Q: What does HSE06 give for KTlAl2Te4 (No. 9)?
A: The calculated Eg^dir is 2.40 eV and the calculated band gap with SOC is 2.09 eV.